DFT results

With PBEsol, we obtain for CsYO2 in P6_3/mmc a me* of 0.45 m₀. Calculations on zinc metastannate in C2/m (applied [100]–[010] shear of +0.75%) with PBE yield a me* of 0.16 m₀. Calculations on In2AlN3 in Immm (lattice fixed to that of Sc2AlN3) with PBEsol (remark: doubtful) yield a me* of 0.30 m₀. Calculations on InGaAl2O6 in Cm (+3% biaxial strain in the (100) plane) with PBE+D3(BJ) yield a me* of 0.29 m₀.